Computed values

## La$_{8}$P$_{3}$NTe$_{4}$ in R$\bar{3}$m
r2SCAN+rVV10 results
product of resistivity and electron mean free path along the least favourable axis: 72.2 ×10⁻¹⁶ Ω m²

## Sn$_{3}$Ir$_{2}$RhY$_{3}$ in P$\bar{6}$2m
r2SCAN results
Re(ε) at 633 nm: 8.4
imaginary part of the dielectric function at 633 nm: 14

## Ga$_{7}$Mg$_{12}$Sr$_{2}$ in P$\bar{3}$
r2SCAN results
average volume per atom: 23 Å³/atom

## Ca$_{7}$H$_{12}$I$_{2}$ in P$\bar{6}$
r2SCAN+SOC results
VB spin splitting: 18 meV
valence-band linear Rashba/Dresselhaus spin-splitting coefficient: 0.13 eV Å
CB spin splitting: 3 meV

## C30H26N4S4 in P-1
r2SCAN+rVV10 shifted to the HSE06 gap results
refractive index in the long-wavelength limit: 1.90
optical dielectric constant: 3.59
n(589 nm): 1.96
long-wavelength Δn: 0.223
Δn at 589 nm: 0.262
Abbe number V$_{d}$: 18

## Ag$_{3}$IrSc$_{4}$ in P4/mmm
r2SCAN results
Sc 3d PDOS at E$_{F}$ (states/eV/Sc atom): 0.82
Ir 5d PDOS at E$_{F}$ (states/eV/Ir atom): 0.66
Ag 4d PDOS at E$_{F}$ (states/eV/Ag atom): 0.077

## SnGaZnSc in Pmmm
r2SCAN results
Sc 3d PDOS at E$_{F}$ (states/eV/Sc atom): 0.67
Zn 3d PDOS at E$_{F}$ (states/eV/Zn atom): 0.010
Ga 4s PDOS at E$_{F}$ (states/eV/Ga atom): 0.12
Ga 4p PDOS at E$_{F}$ (states/eV/Ga atom): 0.26
Sn 5s PDOS at E$_{F}$ (states/eV/Sn atom): 0.059
Sn 5p PDOS at E$_{F}$ (states/eV/Sn atom): 0.30

## C$_{26}$H$_{16}$N$_{8}$O$_{2}$ in P$\bar{1}$
r2SCAN+rVV10 results
computed smallest direct gap: 0.35 eV

## Y4AsS3 in I4/mmm
r2SCAN results
minimum yttrium–sulfur bond distance d$_{min}$: 2.79 Å
minimum yttrium–arsenic bond distance d$_{min}$: 2.80 Å

## Ba8RhAu3 in C222
r2SCAN results
electronic density of states N(E$_{F}$) with SO coupling: 0.55 per eV per atom

## Al$_{3}$Au$_{4}$Zr$_{2}$ in Cmce
r2SCAN results
magnetic polarization J: 0.055 T
spin polarization ratio at the Fermi level: 2 %

## NiRh4 in Immm
r2SCAN results
density of electronic states at ε$_{F}$: 1.33 per eV per atom

## PtNb$_{5}$ in Cmmm
r2SCAN results
product of resistivity and electron mean free path along the least favourable axis: 15.5 ×10⁻¹⁶ Ω m²

## ordered Ga$_{0.5}$Al$_{0.5}$Bi in I$\bar{4}$2d
r2SCAN+rVV10 results
Ga-site V$_{zz}$: 0.04 ×10²¹ V/m²
electric field gradient asymmetry η at the gallium nucleus: 0.00
Ga quadrupolar coupling constant C$_{Q}$ (absolute value): 0.174 MHz
frequency of the uppermost Ga NQR line: 0.087 MHz
Al-site V$_{zz}$: -0.01 ×10²¹ V/m²
Bi-site V$_{zz}$: -12.5 ×10²¹ V/m²

## AuFe$_{2}$Sc$_{8}$ in C2/m
r2SCAN results
ω$_{p}$: 1.28 eV
v$_{F}$,rms: 1.42 ×10⁵ m/s
ρλ: 47.1 ×10⁻¹⁶ Ω m²
min. plasma freq.: 1.10 eV
maximum plasma energy ħω_p: 1.53 eV
figure of merit ρλ along the optimal transport axis: 36.5 ×10⁻¹⁶ Ω m²

## Al$_{5}$Rh$_{2}$NbTi$_{2}$ in P4/mbm
r2SCAN results
minimum titanium–rhodium bond distance d$_{min}$: 2.51 Å
minimum rhodium–aluminum bond distance d$_{min}$: 2.55 Å
minimum niobium–aluminum bond distance d$_{min}$: 2.79 Å